DFT results

## Sr4MoRuO8 (Cmmm, orthorhombic)
PET-MAD-S 1.6 (machine-learned potential) results
GH: 75.00 GPa
VRH Young's modulus: 190.3 GPa
largest normal-mode wavenumber at the simulation cell's Brillouin-zone center: 795.8 cm-1
mixing energy relative to Sr2RuO4 and Sr2MoO4 in the I4/mmm structure: -70.06 meV per atom

## Nb6BiSb (Pm-3)
GGA-PBEsol results
density of states within about 0.4 eV of the Fermi energy: 0.685 states/eV per atom

## Ru2Pt (Immm, orthorhombic)
r²SCAN results
density of states within about 0.4 eV of the Fermi energy: 0.854 states/eV per atom

## HfTi3O8 (Amm2), F substituting for O (site 5 of 6), 12.5% F
LAK results
total spin magnetic moment of the cell: 1 Bohr magnetons
maximum local spin moment: 0.450 Bohr magnetons

## ZrRuSi2 (Pmc21)
PET-OMat-S (machine-learned potential) results
enthalpy of formation: -0.55 eV atom⁻¹

## γ-CuTi-type TiAg(100) slab, slab thickness = 8.7 Å
GGA-PBE results
density of states within about 0.2 eV of the Fermi energy: 0.907 states/eV per atom

## gallium monosulfide, free-standing 2D crystal, in-plane strain εxx = εyy = +1.2%
GGA-PBE results
valence band maximum below the vacuum level: 6.20 eV

## ordered Si0.5Ge0.5O2(100) slab (Cmmm, orthorhombic), slab thickness = 6.1 Å
PW91 results
valence band maximum below the vacuum level: 8.24 eV

## ordered CsCl0.5Br0.5 (P4/mmm, tetragonal), neutral Cs vacancy (V_Cs), 32-site supercell, all Δμ = 0 relative to the elemental phases
PET-OMat-S (machine-learned potential) results
E_form: 2.89 eV

## ordered Si0.125Ge0.875 (Cm, monoclinic), neutral Ge on the Si site (Ge_Si), supercell size: 32 atoms
GGA-PBE results
density of states within about 0.4 eV of the Fermi energy: 0.060 states/eV per atom

## NaBaBi (P31m, trigonal), neutral Bi vacancy (V_Bi) (next to 6 Ba and 3 Na), 27-site supercell, all Δμ = 0 relative to the elemental phases
GGA-PBEsol results
remark: doubtful
E_form: 3.15 eV

## aluminium arsenide(110) slab, slab thickness = 18.2 Å
SCAN results
conduction band minimum below the vacuum level: 4.34 eV
measured: AlAs (F-43m): electron affinity 3.56 eV

## ordered WS1.5Se0.5 (P3m1, trigonal), Fe on the W site (Fe_W) (next to 6 S), +1% biaxial strain in the (0001) plane, 1/8 doping
LDA results
total spin magnetic moment of the cell: 2 Bohr magnetons
maximum local spin moment: 1.703 Bohr magnetons

## LuFe2B2C (Fmmm, orthorhombic)
LDA results
cell length a: 4.741 Å
unit cell dimension b: 4.743 Å
c: 10.87 Å
mass density: 8.707 g/cm³
⟨dNN⟩: 1.830 Å
mean bond length at the Fe site for 4-fold coordination: 2.083 Å

## K2RbCl3 (I4/mmm, tetragonal), Br on the Cl site (Br_Cl) (next to 2 K and 4 Rb), 1 out of 15
LDA results
remark: doubtful: it includes the strain energy of another functional's geometry
energy of substitution: 0.36 eV

## B1 cadmium monoxide, neutral Cu at an interstitial site (Cu_i), 32-atom host supercell, Cd-rich regime
GGA-PBE results
remark: doubtful
E_form: 2.41 eV

## alpha-Sr2VO4 (I4/mmm), (001) surface, 6.3 Å film
GGA-PBEsol results
net magnetization: 0.10 Bohr magnetons per atom

## Ge4SSeTe2 (Pm)
rev-vdW-DF2 results
enthalpy of formation: -0.16 eV atom⁻¹

## NbWS4 (Cm, monoclinic), free-standing 2D crystal, 1-layer-thick film
vdW-DF-cx results
workfunction: 5.85 eV

## HInO2 (Pmn21), (100) surface, 13.3 Å film
PBE+D3 results
valence band maximum below the vacuum level: 6.43 eV

## ZrTi5N6 (P-3m1, trigonal), neutral N vacancy (V_N) (site 1 of 3), supercell size: 48 atoms
GGA-PBEsol results
density of states within about 0.4 eV of the Fermi energy: 0.394 states/eV per atom

## GaVTe4 (P2/m, monoclinic)
optB88-vdW results
density of states within about 0.4 eV of the Fermi energy: 0.588 states/eV per atom
maximum local spin moment: 1.298 Bohr magnetons

## titanium, (10-10)-oriented film, with a thickness of about 13 Å
WC results
workfunction: 3.02 eV

## MgPb3I8 (P2/m, monoclinic)
HSE06@PBE results
calculated band gap: 3.03 eV